DFT results

Ti2NbVN4 in R3m, No. 160, -1.5% biaxial strain parallel to (10-10); GGA-PBEsol; out-of-plane strain ε⊥ for the (10-10) orientation 1.217 %
WMoB4 in R-3m, -1.5% biaxial strain in the (10-10) plane; GGA-PBEsol; out-of-plane strain ε⊥ for the (10-10) orientation 0.820 %
ordered Zr0.2Ti0.8N in R-3m, No. 166, -0.8% biaxial strain parallel to (10-10); GGA-PBE; out-of-plane strain ε⊥ for the (10-10) orientation 0.532 %
ordered Hf0.75Zr0.25N in R-3m, No. 166, +2% biaxial strain parallel to (10-10); GGA-PBE; out-of-plane strain ε⊥ for the (10-10) orientation -1.415 %
Ta2CS in R-3m, No. 166, -2.4% biaxial strain parallel to (10-10); GGA-PBEsol; out-of-plane strain ε⊥ for the (10-10) orientation 2.012 %
SnPbSe2 in R-3m, No. 166, -2.4% biaxial strain parallel to (10-10); GGA-PBEsol; out-of-plane strain ε⊥ for the (10-10) orientation 2.289 %
ordered Ge0.7Si0.3 in R3m, No. 160, -0.8% biaxial strain parallel to (10-10); GGA-PBE; out-of-plane strain ε⊥ for the (10-10) orientation 0.376 %
Ga2TeS in R-3m, -0.5% biaxial strain in the (10-10) plane; r²SCAN; out-of-plane strain ε⊥ for the (10-10) orientation 0.505 %
AgCu2Au in P3m1, -2.4% biaxial strain in the (10-10) plane; GGA-PBEsol (remark: doubtful); out-of-plane strain ε⊥ for the (10-10) orientation 3.090 %
Sc4InN5 in R-3m, -0.75% biaxial strain in the (10-10) plane; GGA-PBE; out-of-plane strain ε⊥ for the (10-10) orientation 0.383 %
Nb2CN in R-3m, No. 166, +0.5% biaxial strain parallel to (10-10); GGA-PBEsol; out-of-plane strain ε⊥ for the (10-10) orientation -0.319 %
FeMnSSe in R3m, No. 160, +2.4% biaxial strain parallel to (10-10); GGA-PBEsol; out-of-plane strain ε⊥ for the (10-10) orientation -2.180 %
ordered Mg0.8Zn0.2O in R-3m, No. 166, +1.5% biaxial strain parallel to (10-10); GGA-PBE; out-of-plane strain ε⊥ for the (10-10) orientation -0.787 %
trigonal Ti2C in R-3m, No. 166, -1% biaxial strain parallel to (10-10); GGA-PBEsol; out-of-plane strain ε⊥ for the (10-10) orientation 0.571 %
ordered Hf0.6Zr0.4O2 in R-3m, No. 166, +4.5% biaxial strain parallel to (10-10); GGA-PBEsol; out-of-plane strain ε⊥ for the (10-10) orientation -4.471 %
Cu3TaTe3Se in R3m, No. 160, +2.4% biaxial strain parallel to (10-10); GGA-PBEsol (remark: doubtful); out-of-plane strain ε⊥ for the (10-10) orientation -1.296 %